Computed values

HSE gives NbFeKTe3 (P21/m, no. 11) a calculated least direct gap of 0.26 eV. HSE gives NbAuS3 (Cmcm, no. 63) a calculated least direct gap of 0.50 eV, a calculated band gap with spin-orbit coupling of 0.24 eV and a calculated least direct gap with spin-orbit coupling of 0.47 eV. HSE gives C16H15NO5 (P21, no. 4) a calculated least direct gap of 4.22 eV and a calculated band gap with spin-orbit coupling of 4.19 eV. r²SCAN gives BiMgIn2O6 (R3) a calculated least direct gap of 0.51 eV and a calculated band gap with spin-orbit coupling of 0.12 eV. HSE gives NbAm2ScO7 (Imma, no. 74) a calculated least direct gap of 2.56 eV. HSE predicts that BiLuRa2O6 (Fm-3m, no. 225) has a calculated least direct gap of 3.14 eV, a calculated band gap with spin-orbit coupling of 3.08 eV and a calculated least direct gap with spin-orbit coupling of 3.18 eV. HSE predicts that VO9H4P2 (P4/ncc, no. 130) has a calculated least direct gap of 4.14 eV. HSE predicts that AuAgBa2P2 (P-6m2, no. 187) has a calculated least direct gap of 0.12 eV, a calculated band gap with spin-orbit coupling of 0.13 eV and a calculated least direct gap with spin-orbit coupling of 0.13 eV.